First-principles data

Calculations on the Rh-Ni-Ag-Al compound Rh₂NiAgAl₄ (No. 38) (at 10 GPa) with PET-OMAD-S (machine-learned potential) yield an average volume per atom of 12.7 Å³/atom. Calculations on the Nb-W-Mo compound NbW₄Mo₂ (No. 8) with LDA+SOC yield an electronic DOS in a window of about ±0.2 eV centered on the Fermi energy of 0.451 states/eV per atom.